Calculated properties

Pt(CH3)(cod) adsorbed on Pt(111), cod: 1,5-cyclooctadiene
functional: rev-vdW-DF2
shortest bond from adsorbate Pt to surface Pt: 2.57 Å
shortest bond from adsorbate C to surface Pt: 2.12 Å
longest Pt-C bond length within the adsorbate: 2.24 Å
longest C-C bond length within the adsorbate: 1.54 Å